Calculated properties

crystal	case	theory	remark	result
substrate-free HfO2 film 3 cation layers thick, cut parallel to the (111) plane of the monoclinic P21/c crystal	with 4 × (O replaced by 2 F) on each face per 49 Å² cell	HSE06 on r²SCAN+rVV10 geometries	not checked against measurements; the k-mesh can miss a band edge	energy from the valence band maximum to the vacuum level (average of both surfaces) 10.82 eV; electron affinity averaged over both surfaces 4.63 eV; theoretical electronic band gap (counting any surface states) 6.18 eV
isolated slab with 8 metal-atom layers built from bulk ferroelectric Pca21 Hf0.5Zr0.5O2 in the (011) orientation	polar axis c, Hf and Zr in alternate planes, in-plane lattice relaxed, with areas as cut, with 1 × (OH⁻ added on the positive face and H⁺ added on the negative face) per 37 Å² cell	r²SCAN+rVV10	not checked against measurements; sensitive to the arrangement of H; the k-mesh can miss a band edge	ionization energy at the positive polar face 7.13 eV; VBM depth below the vacuum level of the negative polar face 6.13 eV; E_vac − E_CBM at the positive polar face 2.88 eV; electron affinity E_vac − EC on the side with negative bound polarization charge 1.88 eV; theoretical electronic band gap (counting any surface states) 4.25 eV
a free-standing (111) film of 4 cation layers cut from polar orthorhombic (Pca21) ZrO2	polar axis c, bare	one-shot HSE06 on r²SCAN+rVV10 orbitals and geometries	not checked against measurements; the k-mesh can miss a band edge	ionization energy at the positive polar face 6.85 eV; VBM depth below the vacuum level of the negative polar face 7.91 eV; E_vac − E_CBM at the positive polar face 2.38 eV; electron affinity E_vac − EC on the side with negative bound polarization charge 3.45 eV; theoretical electronic band gap (counting any surface states) 4.47 eV
unsupported (110) slab of rutile TiO2 (space group P42/mnm) containing 6 cation layers	bare	HSE06 on r²SCAN+rVV10 geometries	this method missed its lab check; the k-mesh can miss a band edge	IE from the bulk valence band edge (two-face mean) 8.21 eV
free-standing (0001) film of 4 cation layers cut from hexagonal (P-3m1) La2O3	indexed on a 3.9 × 3.9 × 6.1 Å cell, bare	HSE06 on r²SCAN+rVV10 geometries	this method missed its lab check; the k-mesh can miss a band edge	IE from the bulk valence band edge (two-face mean) 6.29 eV
a free-standing (10-10) film of 6 cation layers cut from wurtzite (P63mc) ZnO	2×1 cell, with 1 NH3 taken up on each face per 34 Å² cell	one-shot HSE06 on r²SCAN+rVV10 orbitals and geometries	this method missed its lab check; sensitive to the arrangement of H; the k-mesh can miss a band edge	ionisation potential from the bulk valence band maximum at the higher-vacuum-level face 5.15 eV; ionization energy (IE) from the bulk VBM to the lower of the two faces' vacuum levels 5.12 eV